RPA, on RPBE's structures predicts that tetragonal Mg-Fe-Ir compound Mg2FeIr2(001) surface (P4/nmm) has an adsorption energy of H in the RPA of -0.38 eV.
RPA, on RPBE's structures predicts that cubic Li-Pd-Zn compound Li2PdZn(111) surface (F-43m) (sites: 1) has an adsorption energy of H in the RPA of -0.19 eV.
RPA, on RPBE's structures gives orthorhombic Li-Mg-Pd-Cu compound Li4MgPd4Cu(010) surface (Cmmm) (sites: 2) (remark: relaxed again to a volume 9% larger than its try's) an adsorption energy of H in the RPA of -0.32 eV, an adsorption energy of CO in the RPA of -0.29 eV and an adsorption energy of H less that of CO in the RPA of -0.03 eV.
RPA, on RPBE's structures gives the (001) surface plane of tetragonal calcium cobalt silicide (CaCoSi) (P4/nmm) (sites: 1) (remark: relaxed again to a c axis 16% longer than its try's) an adsorption energy of H in the RPA of -0.13 eV, an adsorption energy of N in the RPA of -1.19 eV and an adsorption energy of H less that of N in the RPA of 1.06 eV.
RPA, on RPBE's structures predicts that cubic Ca-Pd-Au compound Ca2PdAu(110) surface (Fm-3m) (sites: 2) (remark: relaxed again to a volume 8% larger than its try's) has an adsorption energy of H in the RPA of -0.27 eV, an adsorption energy of CO in the RPA of -0.34 eV and an adsorption energy of H less that of CO in the RPA of 0.08 eV.
RPA, on RPBE's structures gives the (0001) surface of RuPt (R-3m) (sites: 2) an adsorption energy of H in the RPA of -0.09 eV, an adsorption energy of CO in the RPA of -0.76 eV and an adsorption energy of H less that of CO in the RPA of 0.68 eV.
RPA, on RPBE's structures predicts that the (100) surface of Mg2PtAu (P4/mmm) (sites: 2) has an adsorption energy of H in the RPA of -0.42 eV, an adsorption energy of CO in the RPA of -0.74 eV and an adsorption energy of H less that of CO in the RPA of 0.32 eV.
RPA, on RPBE's structures predicts that rhombohedral Ru-Pt-Au compound RuPt2Au2(0001) surface (R-3m) (sites: 1) has an adsorption energy of H in the RPA of 0.22 eV, an adsorption energy of OOH in the RPA of 4.64 eV and an adsorption energy of H less that of OOH in the RPA of -4.42 eV.
RPA, on RPBE's structures gives tetragonal Mn-Pt-Ag compound Mn2PtAg(001) surface (P4/mmm) (sites: 1) an adsorption energy of H in the RPA of -0.28 eV, an adsorption energy of N in the RPA of -0.82 eV and an adsorption energy of H less that of N in the RPA of 0.54 eV.
RPA, on RPBE's structures gives NiAs-type PtSb(10-10) surface (sites: 2) an adsorption energy of H in the RPA of -0.06 eV, an adsorption energy of CO in the RPA of -0.34 eV and an adsorption energy of H less that of CO in the RPA of 0.28 eV.
RPA, on RPBE's structures predicts that the (001) surface plane of tetragonal Ca122 (CaFe2As2) (I4/mmm) (sites: 1) has an adsorption energy of H in the RPA of 0.72 eV, an adsorption energy of CO in the RPA of -0.20 eV and an adsorption energy of H less that of CO in the RPA of 0.92 eV.
RPA, on RPBE's structures predicts that the (010) surface plane of orthorhombic calcium palladium antimonide (Ca2Pd2Sb) (Fdd2) has an adsorption energy of H in the RPA of -0.47 eV, an adsorption energy of CO in the RPA of -0.95 eV and an adsorption energy of H less that of CO in the RPA of 0.48 eV.
RPA, on RPBE's structures predicts that tetragonal Ni-Pd compound Ni3Pd(102) surface (P4/mmm) has an adsorption energy of H in the RPA of -0.43 eV.
RPA, on RPBE's structures gives tetragonal Pt-Cu-Ga compound Pt2CuGa(112) surface (I4/mmm) (sites: 1) an adsorption energy of H in the RPA of -0.53 eV.
RPA, on RPBE's structures predicts that rhombohedral Ru-Cu compound RuCu(0001) surface (R-3m) (sites: 2) has an adsorption energy of H in the RPA of -0.29 eV, an adsorption energy of CO in the RPA of -0.73 eV and an adsorption energy of H less that of CO in the RPA of 0.44 eV.
RPA, on RPBE's structures gives tetragonal Rh-In-Ga compound Rh2InGa(102) surface (P4/mmm) (sites: 1) an adsorption energy of H in the RPA of -0.38 eV.
RPA, on RPBE's structures gives cubic Y-Ir-Ag compound Y2IrAg(110) surface (Fm-3m) (sites: 1) an adsorption energy of H in the RPA of -0.79 eV.
RPA, on RPBE's structures gives rhombohedral Ti-Pt-Sn compound TiPt6Sn(0001) surface (R-3m) (sites: 1) an adsorption energy of H in the RPA of -0.44 eV.
RPA, on RPBE's structures predicts that the (001) surface of Ru4GaAl4Ge (Pmma) (sites: 2) has an adsorption energy of H in the RPA of -0.47 eV, an adsorption energy of CO in the RPA of -0.12 eV and an adsorption energy of H less that of CO in the RPA of -0.34 eV.
RPA, on RPBE's structures predicts that orthorhombic Li-Mg-Pd-Ga compound Li4MgPd4Ga(010) surface (Cmmm) (sites: 2) has an adsorption energy of H in the RPA of -0.35 eV, an adsorption energy of CO in the RPA of -0.17 eV and an adsorption energy of H less that of CO in the RPA of -0.18 eV.
RPA, on RPBE's structures gives cubic Ni-Pt-Al compound NiPtAl2(110) surface (Fm-3m) (sites: 1) an adsorption energy of H in the RPA of -0.04 eV.
RPA, on RPBE's structures gives the (11-1) surface plane of monoclinic platinum gallium silicide (Pt3Ga2Si4) (C2/m) an adsorption energy of H in the RPA of -0.17 eV, an adsorption energy of CO in the RPA of -0.02 eV and an adsorption energy of H less that of CO in the RPA of -0.15 eV.
RPA, on RPBE's structures predicts that rhombohedral Ru-Pd-Cu compound RuPdCu(0001) surface (R-3m) (sites: 2) has an adsorption energy of H in the RPA of -0.28 eV, an adsorption energy of CO in the RPA of -0.91 eV and an adsorption energy of H less that of CO in the RPA of 0.64 eV.
RPA, on RPBE's structures predicts that the (011) surface plane of monoclinic nickel iridium germanide (NiIrGe2) (P2_1/m) (sites: 2) has an adsorption energy of H in the RPA of -0.30 eV.
RPA, on RPBE's structures gives the (010) surface plane of orthorhombic zirconium iridium silicide (ZrIrSi) (Pnma) (sites: 2) an adsorption energy of H in the RPA of -0.94 eV, an adsorption energy of CO in the RPA of -1.93 eV and an adsorption energy of H less that of CO in the RPA of 0.99 eV.
RPA, on RPBE's structures predicts that the (110) surface plane of tetragonal cobalt ruthenium aluminum silicide (CoRuAlSi) (P4mm) has an adsorption energy of H in the RPA of -0.50 eV.